{"compound": "tetragonal VTa4Ge3", "space_group": "I4/mcm, no. 140", "method": "r2SCAN+SOC", "remark": "doubtful: it includes the strain energy of another functional's geometry", "enthalpy of formation [eV per atom]": -0.4}
{"compound": "MnCr2WO8", "space_group": "Cmmm", "method": "HSE", "remark": "not the ground state; doubtful: it includes the strain energy of another functional's geometry", "enthalpy of formation [eV per atom]": -2.0}
{"compound": "VIr8Ni2", "space_group": "C2/m", "method": "MS1", "remark": "doubtful: it includes the strain energy of another functional's geometry", "enthalpy of formation [eV per atom]": -0.2}
{"compound": "monoclinic In8N4P2SbAs", "space_group": "Cm, no. 8", "method": "PET-OMAD-S (machine-learned potential)", "enthalpy of formation [eV per atom]": 0.1}
{"compound": "HfTiSnS6", "space_group": "Cm", "method": "TM", "remark": "doubtful: it includes the strain energy of another functional's geometry", "enthalpy of formation [eV per atom]": -1.2}
{"compound": "tetragonal Cu2O", "space_group": "P43212, no. 96", "method": "GGA-PBEsol", "enthalpy of formation [eV per atom]": -0.2, "measured": "Cu2O (cubic, Pn-3m): formation enthalpy -166.7 kJ/mol (298 K)"}
{"compound": "tetragonal PdTi2Si2", "space_group": "P4/mbm, no. 127", "method": "r2SCAN+SOC", "enthalpy of formation [eV per atom]": -0.8}
{"compound": "tetragonal Al5CoTaTi3", "space_group": "P4mm, no. 99", "method": "HSE", "remark": "doubtful: it includes the strain energy of another functional's geometry", "enthalpy of formation [eV per atom]": -0.4}